According to r²SCAN+U, Ba<sub>3</sub>Cr<sub>2</sub>O<sub>8</sub> (barium chromate(V)) [C2, no. 5] has an elastic constant (C44) of 35.4 GPa, an elastic constant (C55) of 37.2 GPa, an elastic constant (C66) of 32.7 GPa, an elastic constant (C15) of 4.5 GPa, an elastic constant (C25) of -6.9 GPa and an elastic constant (C35) of 0.5 GPa.